DFT results

compound, space group, system, theory, remark, result
Ba2LuBiO6, R-3, "Sn substituting for Bi, 1 in 4", mTASK, -, total magnetization of the cell 1 μ_B; highest spin moment of any atom 0.116 μ_B
Nb6CoRh intermetallic, Pm-3, -, DFT (LDA), -, density of states N(E) averaged over approximately E_F ± 0.4 eV 0.975 states/eV per atom; mixing energy relative to Nb3Rh and Nb3Co in the Pm-3n structure 4.678 meV per atom
barium bismuth oxide Ba4Bi2O, P21/m, "V_Bi (q = 0) (8-fold site), supercell of 28 atoms", DFT-HSE06, doubtful: the result may have an error that comes from the set-up or the analysis, highest spin moment of any atom 0.021 μ_B
CdZn4Se2Te3, Cm, "Sb substituting for Te (next to 3 Cd and 1 Zn), 1 in 9", SOGGA, "doubtful: the moment doesn't fit the electron count, so bands are partly filled on this k-mesh", total magnetization of the cell 0.556 μ_B; highest spin moment of any atom 0.099 μ_B
TiTe, P4/nmm, "sheet, 3 layers", r²SCAN+D3(BJ), -, density of states N(E) averaged over approximately E_F ± 0.2 eV 0.706 states/eV per atom
Cr5MgTe3Se5, Cm, -, DFT-r2SCAN, -, spin polarization ratio near the Fermi energy 95.70 %; highest spin moment of any atom 3.631 μ_B
silver zinc gallium sulfide AgZn2GaS4, I-42m, "(1 0 0) surface plane, 13.7 Å slab", DFT-PBEsol, -, valence band maximum below the vacuum level 6.14 eV
thorium zirconium titanium oxide ThZrTiO6, Cm, "(0 1 0) surface plane, 7.8 Å slab", DFT-PBEsol, -, valence band maximum below the vacuum level 6.13 eV
Rb3OI, P63/mmc, "(11-20) surface plane, 15.4 Å slab", r²SCAN+D4, -, electron affinity (EA) 0.78 eV
CaAg4ZnGa2 intermetallic, R-3m, "(10-10) surface plane, 6.4 Å slab", DFT-PBEsol, -, surface energy per unit area 0.93 J/m²
cesium lanthanum telluride CsLaTe2, R3m, "(11-20) surface plane, 7.0 Å slab", SG4, doubtful: it includes the strain energy of another functional's geometry, surface energy per unit area 0.43 J/m²
strontium copper bismuth sulfide SrCuBiS3, Cmcm, "Cu_Sr (q = 0), supercell of 36 atoms", r²SCAN+rVV10, -, total magnetization of the cell 1 μ_B; highest spin moment of any atom 0.313 μ_B
Ti2TaMn intermetallic, P4/mmm, "(1 1 0) surface plane, 16.8 Å slab", DFT-HSE06, doubtful: it includes the strain energy of another functional's geometry, surface energy per unit area 2.55 J/m²
MgZrAg intermetallic, P4/nmm, "(1 0 0) surface plane, 11.5 Å slab", optB88-vdW, -, density of states N(E) averaged over approximately E_F ± 0.2 eV 0.716 states/eV per atom
Ga2S2Te, I41md, "W_Ga, 1 in every 16 substituted", DFT-HSE06, -, calculated largest energy gap near the Fermi level 1.155 eV; calculated electronic gap between occupied and empty levels 1.155 eV
VIr3 intermetallic, Pm-3m, "Au_Ir, 1 in every 24 substituted", DFT-r2SCAN, -, unit-cell edge length a 3.818 Å; average distance from the dopant site to its 12 nearest neighbors 2.744 Å; relative change in volume per atom 0.650 %
gallium tantalate, Pna21, "(1 0 0) surface plane, 8.4 Å slab", HSE12, -, calculated lowest direct bandgap 4.667 eV
CoZnSn intermetallic, Ama2, "(1 0 0) surface plane, 10.3 Å slab", TM, doubtful: it includes the strain energy of another functional's geometry, surface energy per unit area 1.46 J/m²
calcium indium nitride CaInN, P4/nmm, "(1 0 0) surface plane, 10.9 Å slab", DFT-HSE06, -, calculated energy gap 0.00 eV
magnesium beryllium cadmium sulfide Mg2BeCdS4, R3m, "Ag_Cd (site 1 of 2), 1 in every 6 substituted", DFT-r2SCAN, "doubtful: the moment doesn't fit the electron count, so bands are partly filled on this k-mesh", total magnetization of the cell 0.535 μ_B; highest spin moment of any atom 0.102 μ_B
ordered InSe0.5S0.5, P63mc, -, HSE06+D3, -, calculated energy gap 1.51 eV
Zr4PtGa intermetallic, I422, "(1 0 0) surface plane, 6.7 Å slab", PET-OMat-S (machine-learned potential), -, surface energy per unit area 1.71 J/m²
scandium copper silicide ScCu6Si2, P4/mmm, "Hf_Sc, 1 in every 4 substituted", DFT-r2SCAN, -, substitution energy 0.40 eV
ordered Mg0.5Hg0.5I, -, "(11-20)-cut slab, ~8 Å thick, indexed on the ordered crystal's axes, outermost I replaced by Cl", HISS, -, valence band maximum below the vacuum level 5.43 eV
BaIrRhO6, P312, "neutral O interstitial, 27-atom cell", PBEsol+DMFT, -, max. long-lived d moment (PM state) 0.088 μ_B; largest instantaneous d-shell magnetic moment 1.290 μ_B
strontium indium germanide Sr5InGe2, Fmmm, "Pb_In, 1 in every 4 substituted", r²SCAN+rVV10, -, substitution energy -0.93 eV
AuCuZn2, Pmmn, "(100) surface, 6.6 Å film", DFT-r2SCAN, -, mean NN distance 2.624 Å; slab thickness between the outermost nuclei 4.610 Å; minimum interatomic distance 2.602 Å
TiNbSi4, C2/m, "(001) surface, 14.3 Å film", DFT-PBEsol, -, density of states N(E) averaged over approximately E_F ± 0.2 eV 0.449 states/eV per atom
NiAu4 intermetallic, I4/m, -, DFT-PBEsol, -, heat of formation 0.05 eV per atom
Sc3FeGa3Sn2 intermetallic, P-62m, "(10-10) surface plane, 18.0 Å slab", BEEF-vdW, -, WF 3.93 eV
TiNb2Ru3, P4/mmm, "Zr substituting for Ti, 1 in 4", r²SCAN+rVV10, -, density of states N(E) averaged over approximately E_F ± 0.4 eV 0.899 states/eV per atom
KBiSeTe, R3m, "(11-20) surface, 6.6 Å film", DFT-HSE06, -, calculated energy gap 1.59 eV